compound; method; remark; result
reaction SiCH3* + H* → CH4* + Si* on Si-terminated TiSi(210) (axes b < c < a); rev-vdW-DF2; a lower path, on which other bonds change too, may exist; "TS C···Si distance (bond cleavage) 2.18 Å; d_TS(C-H), forming bond 1.50 Å; rigid-slab imaginary frequency at the first-order saddle point, given as a positive number 1197 cm⁻¹; net Bader charge of the adsorbate at the transition state -0.33 e; ZPVE correction to the forward barrier height -0.06 eV"
breakdown of SiH3CH2CHCH2 already adsorbed on Ni/Si-terminated NiSi(111) into CH2CHCH2* and SiH3*; rev-vdW-DF2; a much lower path may exist; "TS C···Si distance (bond cleavage) 2.21 Å; rigid-slab imaginary frequency at the first-order saddle point, given as a positive number 295 cm⁻¹; net Bader charge of the adsorbate at the transition state -0.26 e; ZPVE correction to the forward barrier height -0.06 eV"
reaction SiC* → C* + Si* on Si-terminated MnP-type RhSi(011) (axes b < a < c); rev-vdW-DF2; -; "TS C···Si distance (bond cleavage) 2.50 Å; rigid-slab imaginary frequency at the first-order saddle point, given as a positive number 106 cm⁻¹; net Bader charge of the adsorbate at the transition state -1.19 e; ZPVE correction to the forward barrier height -0.03 eV"
SiF2CH3 dissociation into CH3 and SiF2 on the Si-terminated (011) surface of IrSi (lattice axes b < a < c); rev-vdW-DF2; -; "TS C···Si distance (bond cleavage) 2.17 Å; rigid-slab imaginary frequency at the first-order saddle point, given as a positive number 97 cm⁻¹; net Bader charge of the adsorbate at the transition state 0.17 e; ZPVE correction to the forward barrier height -0.03 eV"
formation of surface-bound ethylcyclopentadienyl and SiCl3 from adsorbed cyclo[C(CH2CH3)(SiCl3)CHCHCHCH] on the Si termination of NiSi2(111); rev-vdW-DF2; -; "TS C···Si distance (bond cleavage) 3.15 Å; rigid-slab imaginary frequency at the first-order saddle point, given as a positive number 36 cm⁻¹; net Bader charge of the adsorbate at the transition state -0.69 e; ZPVE correction to the forward barrier height -0.08 eV"
the reaction SiICH2CHCH2* → CH2CHCH2* + SiI* on Si-terminated CoSi2(111); rev-vdW-DF2; -; "TS C···Si distance (bond cleavage) 2.51 Å; rigid-slab imaginary frequency at the first-order saddle point, given as a positive number 176 cm⁻¹; net Bader charge of the adsorbate at the transition state -1.02 e; ZPVE correction to the forward barrier height -0.05 eV"
Si(CH3)2* fragmentation step giving SiCH3* + CH3* on an Mo(110) slab; rev-vdW-DF2; -; "TS C···Si distance (bond cleavage) 2.20 Å; rigid-slab imaginary frequency at the first-order saddle point, given as a positive number 268 cm⁻¹; net Bader charge of the adsorbate at the transition state -0.39 e; ZPVE correction to the forward barrier height -0.04 eV"
SiFCH3* → CH3* + SiF* on TiSi2(021) (C49, Si-term., a < c < b); rev-vdW-DF2; -; "TS C···Si distance (bond cleavage) 2.17 Å; rigid-slab imaginary frequency at the first-order saddle point, given as a positive number 235 cm⁻¹; net Bader charge of the adsorbate at the transition state -0.45 e; ZPVE correction to the forward barrier height -0.04 eV"
the reaction SiCl3CH2CHCH2* → CH2CHCH2* + SiCl3* on Ni-terminated δ-Ni2Si(100) (axes b < a < c); rev-vdW-DF2; -; "TS C···Si distance (bond cleavage) 2.44 Å; rigid-slab imaginary frequency at the first-order saddle point, given as a positive number 247 cm⁻¹; net Bader charge of the adsorbate at the transition state -0.49 e; ZPVE correction to the forward barrier height -0.06 eV"
SiCl2(CH3)2* fragmentation step giving SiCl2CH3* + CH3* on an Ir(111) slab; rev-vdW-DF2; "a lower path, on which other bonds change too, may exist; further bonds break past the saddle"; "TS C···Si distance (bond cleavage) 1.93 Å; rigid-slab imaginary frequency at the first-order saddle point, given as a positive number 155 cm⁻¹; net Bader charge of the adsorbate at the transition state 0.12 e; ZPVE correction to the forward barrier height -0.08 eV"
SiF3CH3* dissociation to CH3* + SiF3* on Mo3Si(110)-Si; rev-vdW-DF2; DFT didn't follow the whole path; "TS C···Si distance (bond cleavage) 2.41 Å; rigid-slab imaginary frequency at the first-order saddle point, given as a positive number 174 cm⁻¹; net Bader charge of the adsorbate at the transition state -0.65 e; ZPVE correction to the forward barrier height -0.04 eV"
SiH2CH3* fragmentation step giving CH3* + SiH2* on an W(110) slab; rev-vdW-DF2; -; "TS C···Si distance (bond cleavage) 2.35 Å; rigid-slab imaginary frequency at the first-order saddle point, given as a positive number 284 cm⁻¹; net Bader charge of the adsorbate at the transition state -0.55 e; ZPVE correction to the forward barrier height -0.03 eV"
breakdown of SiClCH3 already adsorbed on Co/Si-terminated CoSi(100) into CH3* and SiCl*; rev-vdW-DF2; -; "TS C···Si distance (bond cleavage) 2.45 Å; rigid-slab imaginary frequency at the first-order saddle point, given as a positive number 113 cm⁻¹; net Bader charge of the adsorbate at the transition state 0.05 e; ZPVE correction to the forward barrier height -0.02 eV"